DFT results

hydroxylated m-HfO2(-111) termination (per nm²: 2.3 terminal OH, 2.3 μ-OH, 2.3 H2O), F atom (bonded to Mo; one of 2 alike) of intact adsorbed MoF6, coverage 0.76 per nm² by r²SCAN on r²SCAN+rVV10 geometries (remark: a bond of the surface opens) -> Bader charge on F in the ground state -0.55 e, peak-to-peak variation of the initial-state fluorine 1s shift among like atoms 0.17 eV